DFT results

Q: What does ωB97M-V//r²SCAN+rVV10 give for the ligand transfer F* + AlCl(CH3)2 → CH3* + AlFCl(CH3), which hands CH3 to a top Ga atom (originally bonded to 3 N and 3 F) on GaN(0001), with three F for every four top Ga atoms (1.40 nm² cell) (remark: r2SCAN+rVV10 missed its lab check on barriers; a barrierless path may exist; a bond has opened before the start, over an unknown barrier; the polar slab has an unscreened field)?
A: The transition-state energy (relative to the separated reactants) is -2.94 eV and the reverse barrier (from the adsorbed products) is 1.50 eV.

Task: estimate the RPBE result for Zn diffusing along the Cu(111)/TiN(111) CSL interface (N termination) (periodic interface cell with 4:3 surface cells, 30° between the lattices, TiN strain -2.4% × -2.4%) (remark: the same calculation in r2SCAN missed its lab check; an idealized interface).
Answer: migration barrier of the pair of substitutional Zn and a vacancy on Cu sites (along [-101]) 0.34 eV and migration barrier of the pair of substitutional Zn and a vacancy on Cu sites (along [1-21]) 0.34 eV